Calculated properties

Task: estimate the DFT (r2SCAN) result for cubic BiTiSn2O6 (Fm-3m, No. 225) (remark: doubtful: it includes the strain energy of another functional's geometry).
Answer: formation energy -1.55 eV/atom

Task: estimate the DFT (LDA) result for hexagonal VRbCl3 (P63/mmc, No. 194).
Answer: computed band gap 0.00 eV